{"formula": "Sr2LaSbO6", "sg": "C2/m", "xc": "MACE-MPA-0 (machine-learned potential)", "formation energy [eV per atom]": -2.78}
{"formula": "Mg5STe4", "sg": "I-4m2", "xc": "rMGGAC", "calculated band gap [eV]": 3.40}
{"formula": "trigonal BaSn₂Te₃", "sg": "P3̄m1, No. 164", "xc": "PET-OMat-S (machine-learned potential)", "bulk modulus [GPa]": 35}
{"formula": "monoclinic BiTeS₂", "sg": "C2, No. 5", "xc": "HSE06+D3(BJ)", "calculated band gap [eV]": 1.08}
{"formula": "SnIn4Se7", "sg": "P-3m1", "xc": "r2SCAN+rVV10", "remark": "without LO-TO splitting", "highest zone-center phonon frequency [cm⁻¹]": 203}
{"formula": "monoclinic InSbS₃", "sg": "C2/m, No. 12", "case": "biaxial ε∥ = +0.5%, (100) plane", "xc": "r2SCAN+D3(BJ)", "calculated band gap [eV]": 1.33}
{"formula": "zinc-blende BeS", "case": "pressure: 1.5 GPa", "xc": "r²SCAN", "volume [Å³ per atom]": 14.2}
{"formula": "Mg2Ge4S3Se3", "sg": "Cm", "xc": "GGA-PBEsol", "hole mass (harmonic mean over directions) [m_e]": 0.314}